With DFT-PBEsol, we obtain for orthorhombic NdGaO3 (space group Pnma) a longest distance from Nd to its first shell of neighbours of 2.685 Å.